First-principles data

Compound & Space group & Case & Method & Remark & E_surf [J/m2] \\
\hline
trigonal FeMnTe2(10-10) slab & P-3m1 & 7.0 Å thick film & AM05 & doubtful: it includes the strain energy of another functional's geometry & 0.72 \\
monoclinic Ga6WTi(010) slab & C2/m & 9.5 Å thick film & r²SCAN & doubtful: it includes the strain energy of another functional's geometry & 1.50 \\